Computed values

* tetragonal BaIn2Bi [P4/mmm, #123]: r2SCAN+rVV10 ε′(633 nm) -13, imaginary part of the dielectric function at 633 nm 17
* Mg2Ni3In3 [P63/mcm]: r2SCAN meta-GGA ε′(633 nm) -9.2, imaginary part of the dielectric function at 633 nm 21
* tetragonal TbRh2Ge2 [I4/mmm, #139]: r2SCAN meta-GGA ε′(633 nm) -0.53, imaginary part of the dielectric function at 633 nm 16
* cubic PdAgAl2 [Fm-3m, #225]: r2SCAN meta-GGA ε′(633 nm) 0.18, imaginary part of the dielectric function at 633 nm 21